antipolar o-Hf0.5Zr0.5O2 (100) film (Pbca, freestanding, 6 cation layers thick), indexed with a = 10.0 Å, b = 5.2 Å, c = 5.1 Å, alternating Hf/Zr layers, coverage of 1 HCl per 27 Å² surface cell on each side by HSE06 on r²SCAN+rVV10 geometries (remark: this method missed its lab check; sensitive to the arrangement of H; the k-mesh can miss a band edge) → IE from the bulk valence band edge (two-face mean) 9.14 eV
free-standing (112) slab of tetragonal (P42/nmc) HfO2 with 8 cation layers, Miller indices refer to a 3.6 × 3.6 × 5.2 Å cell, 3 O per 36 Å² cell on each surface replaced by 2 F each by one-shot HSE06 on r²SCAN+rVV10 orbitals and geometries (remark: not checked against measurements; it may have no barrier to the lower form; only metastable; the k-mesh can miss a band edge) → IP (surface with the higher vacuum level) 10.73 eV, ionization potential (IP) at the face with the lower vacuum level 10.68 eV, electron affinity (EA) at the higher-vacuum-level face 4.44 eV, electron affinity (EA) on the lower-vacuum-level side 4.39 eV
a free-standing (001) film of 6 cation layers cut from antipolar orthorhombic (Pbca) ZrO2, indexed on a 10.1 × 5.3 × 5.1 Å cell, bare, doped with 1 La for Zr and 1 interstitial H per 53 Å² cell, dopants in the middle layers by r²SCAN+rVV10 (remark: not checked against measurements; the k-mesh can miss a band edge) → IP (surface with the higher vacuum level) 6.98 eV, ionization potential (IP) at the face with the lower vacuum level 6.51 eV, electron affinity (EA) at the higher-vacuum-level face 3.34 eV, electron affinity (EA) on the lower-vacuum-level side 2.87 eV, calculated band-gap energy (counting any surface states) 3.64 eV